Computed values

* ordered Hf₁.₅Ti₀.₅Rh [#99], (001) in-plane biaxial strain of -1.5%: HSE06 electronic DOS in a window of about ±0.2 eV centered on the Fermi energy 0.380 states/eV per atom, energy difference ΔE with respect to the unstrained lattice 6.901 meV per atom, avg. in-plane stress (+ = tension) -4.119 GPa
* HfCo₂Ga [#225]: TPSS electronic DOS in a window of about ±0.2 eV centered on the Fermi energy 0.349 states/eV per atom, Fermi-surface average of v_F 3.815 10⁵ m/s, spin polarization P close to the Fermi level 92.54 %, max. atomic spin moment m_s 0.605 Bohr magnetons
* NbW [#65]: r2SCAN electronic DOS in a window of about ±0.2 eV centered on the Fermi energy 0.660 states/eV per atom, Fermi-surface average of v_F 7.157 10⁵ m/s, unscreened plasma energy averaged over polarisation directions 8.060 eV, directionally averaged resistivity–mean free path product 6.798 10⁻¹⁶ Ω m²
* ordered Hf₀.₅Zr₀.₅Ni₂B₂ [#65], applied [001]–[010] shear of +3.6%: LDA (VWN) electronic DOS in a window of about ±0.2 eV centered on the Fermi energy 0.545 states/eV per atom
* Ta₄Mo [#166], +0.75% [11-20] uniaxial strain: HISS electronic DOS in a window of about ±0.2 eV centered on the Fermi energy 0.781 states/eV per atom, energy difference ΔE with respect to the unstrained lattice 0.512 meV per atom, σ (uniaxial, tension positive) 1.544 GPa
* Si₄C₃Ge [#215], at 3 gigapascals: r2SCAN electronic DOS in a window of about ±0.2 eV centered on the Fermi energy 0.118 states/eV per atom
* NbTe2 [R3m]: mBEEF electronic DOS in a window of about ±0.2 eV centered on the Fermi energy 0.905 states/eV per atom, Fermi-surface average of v_F 2.666 10⁵ m/s
* Sc₂AgSn [#225]: PBEsol electronic DOS in a window of about ±0.2 eV centered on the Fermi energy 1.099 states/eV per atom, Fermi-surface average of v_F 1.887 10⁵ m/s, shear modulus (VRH average) 30.47 GPa, E_VRH 81.78 GPa, elastic modulus C11 101.6 GPa, elastic modulus C12 78.48 GPa
* ZrAs [#160]: PBEsol electronic DOS in a window of about ±0.2 eV centered on the Fermi energy 0.261 states/eV per atom, Fermi-surface average of v_F 3.375 10⁵ m/s, unscreened plasma energy averaged over polarisation directions 1.818 eV, Drude ħω_p (ab-plane component) 1.944 eV, ω_p ∥ c 1.537 eV, directionally averaged resistivity–mean free path product 50.15 10⁻¹⁶ Ω m²
* SrIrZn [Imma]: optB86b-vdW electronic DOS in a window of about ±0.2 eV centered on the Fermi energy 0.694 states/eV per atom
* Hf₂TaS₂Se₄ [#156]: vdW-DF-cx electronic DOS in a window of about ±0.2 eV centered on the Fermi energy 0.298 states/eV per atom
* TiTaNbAl [#216], in the TiTaMoAl lattice: r2SCAN electronic DOS in a window of about ±0.2 eV centered on the Fermi energy 0.784 states/eV per atom, Fermi-surface average of v_F 3.386 10⁵ m/s
* TaNiSi [#216], (001) in-plane biaxial strain of -1%: r2SCAN electronic DOS in a window of about ±0.2 eV centered on the Fermi energy 0.687 states/eV per atom, Fermi-surface average of v_F 4.021 10⁵ m/s, unscreened plasma energy averaged over polarisation directions 4.753 eV, Drude ħω_p (ab-plane component) 4.804 eV, ω_p ∥ c 4.647 eV, directionally averaged resistivity–mean free path product 9.457 10⁻¹⁶ Ω m²
* Nb₃Cu [#65], in the Nb₃Pd lattice: v2-sregTM electronic DOS in a window of about ±0.2 eV centered on the Fermi energy 0.877 states/eV per atom, Fermi-surface average of v_F 4.071 10⁵ m/s
* BSi₂Bi [#122]: r2SCAN electronic DOS in a window of about ±0.2 eV centered on the Fermi energy 0.121 states/eV per atom, shear modulus (VRH average) 60.44 GPa, E_VRH 147.6 GPa, elastic modulus C11 156.3 GPa, elastic modulus C12 50.13 GPa, elastic modulus C13 60.64 GPa
* CdSbP [#156]: HSE06 electronic DOS in a window of about ±0.2 eV centered on the Fermi energy 0.328 states/eV per atom
* LaRuCoAs₂ [#119]: HSE06 electronic DOS in a window of about ±0.2 eV centered on the Fermi energy 0.272 states/eV per atom, shear modulus (VRH average) 64.63 GPa, E_VRH 164.4 GPa, elastic modulus C11 250.8 GPa, elastic modulus C12 78.45 GPa, elastic modulus C13 85.49 GPa
* Au₄CuSi [#65], in the Au₄CuGa lattice: SCAN electronic DOS in a window of about ±0.2 eV centered on the Fermi energy 0.306 states/eV per atom
* CuInSn [#131]: WC electronic DOS in a window of about ±0.2 eV centered on the Fermi energy 0.337 states/eV per atom
* Ti3CuAl2 [P4/mmm]: HSE12 electronic DOS in a window of about ±0.2 eV centered on the Fermi energy 0.497 states/eV per atom
* TaRuCoMg [#216]: PBEsol electronic DOS in a window of about ±0.2 eV centered on the Fermi energy 0.183 states/eV per atom, Fermi-surface average of v_F 3.779 10⁵ m/s, shear modulus (VRH average) 104.3 GPa, E_VRH 267.1 GPa, elastic modulus C11 341.8 GPa, elastic modulus C12 134.3 GPa
* Rh₃Ga₂Al [#123]: HSE06 electronic DOS in a window of about ±0.2 eV centered on the Fermi energy 0.221 states/eV per atom, shear modulus (VRH average) 91.93 GPa, E_VRH 241.4 GPa, elastic modulus C11 335.0 GPa, elastic modulus C12 155.4 GPa, elastic modulus C13 156.8 GPa
* ordered Ta₀.₅Nb₀.₅Ru₃ [#123]: AM05 electronic DOS in a window of about ±0.2 eV centered on the Fermi energy 1.131 states/eV per atom
* Y₄O [#221]: PBEsol (remark: doubtful) electronic DOS in a window of about ±0.2 eV centered on the Fermi energy 1.094 states/eV per atom